Calculated properties

Within r2SCAN+rVV10//rev-vdW-DF2, the conversion of 5 gaseous Mo(CO)6 and 3/2 gaseous Si2H6 into solid Mo5Si3, 30 gaseous CO and 9/2 gaseous H2 (remark: this method missed its lab check, putting depositions too far uphill) is found to have a ΔEel for the reaction of 22.28 eV, a reaction free energy ΔG(T = 200 °C, pi = 1 bar for each gas) of 2.02 eV, a reaction free energy ΔG(T = 300 °C, pi = 1 bar for each gas) of -1.82 eV and a reaction free energy ΔG(T = 400 °C, pi = 1 bar for each gas) of -5.62 eV.
Within rev-vdW-DF2, the reaction Mo((CH3)3CN)2(N(CH3)2)2(g) + 2 AlH3(N(CH3)3)(g) → Mo(s) + 2 AlH3(g) + 6 CH3NCH2(g) + 3 C2H6(g) (remark: this method missed its lab check, putting depositions too far uphill) is found to have a ΔEel for the reaction of 7.82 eV, a reaction free energy ΔG(T = 200 °C, pi = 1 bar for each gas) of 0.89 eV, a reaction free energy ΔG(T = 300 °C, pi = 1 bar for each gas) of -0.38 eV and a reaction free energy ΔG(T = 400 °C, pi = 1 bar for each gas) of -1.65 eV.